DFT results

Within r2SCAN+rVV10, Ta2ZrSe6 (C2/m, #12) is found to have a mean Li half-cell voltage on discharge to 0.05 V of 1.27 V, a gravimetric Li capacity (0.05 V lower cut-off) of 347 mAh/g and a ΔV/V0 after Li uptake to a lower cutoff of 0.05 V of 82 %.